DFT results

| Crystal | Symmetry | System | Theory | Volume [Å³/atom] |
|---|---|---|---|---|
| rhombohedral AlFeAc$_{2}$O$_{6}$ | R-3 | - | HSE06 | 12.0 |
| tetragonal TcTiHf | I4mm | spin polarization neglected | r²SCAN | 17.3 |
| monoclinic TaBiSr$_{2}$O$_{6}$ | P2$_{1}$/c | - | r2SCAN+rVV10 | 14.6 |
| orthorhombic NbZnLi$_{5}$N$_{4}$ | Pmmn | - | r²SCAN | 10.2 |